First-principles data

We ran r2SCAN on K4Cd2CS2 (space group #123) (at 1.5 gigapascals) and found that its volume per atom is 25 A^3/atom. We ran MACE-MPA-0 (machine-learned potential) on NaBaCeAsO6 (space group #216) and found that its elastic stiffness constant C11 is 243.8 GPa, its elastic stiffness constant C12 is 73.50 GPa and its elastic stiffness constant C44 is -859.2 GPa. We ran PBE0+D3(BJ)-ATM on 4H-carborundum (initial structure: P63mc) and found that its calculated direct band gap is 5.131 eV. Experiment gives SiC (cubic, F-43m) a smallest direct gap of 6.0 eV (300 K). We ran PBEsol on a sheet of TiSnS4 (+3% uniaxial strain along a shortest lattice vector) and found that its valence band maximum below the vacuum level is 6.5 eV. When a 2D sheet of SnGeSeTe (uniaxial strain εyy = -1.6%, y in-plane and ⊥ shortest lattice vector) is calculated with PET-MAD-S 1.6 (machine-learned potential) (remark: doubtful: it relaxed to a cell whose proportions differ from the given one's by over 8%), the E_strain is 0.175 meV per atom and the 2D uniaxial stress σ (positive in tension) is -0.111 N/m. We ran PBEsol on the yttrium indium aluminum nitride Y3In2Al3N8 (space group #8) and found that its E_f is -1.0 eV per atom. We ran r2SCAN on the Ag-Al compound AgAl (space group #227) and found that its N(E) within ~0.2 eV of EF is 0.432 states/eV per atom and its average band velocity magnitude at EF is 8.968 10⁵ m/s. We ran PBEsol on Li2TaAsO6 (space group #148) and found that its Debye temperature ΘD from the average sound velocity is 663.4 K.